## Ta$_{2}$W$_{2}$GeSi$_{7}$ (Cm), neutral Si vacancy (site 3 of 7), 36-atom cell
DFT-PBE results
electronic DOS in a window of about ±0.4 eV centered on the Fermi energy: 0.312 states/eV per atom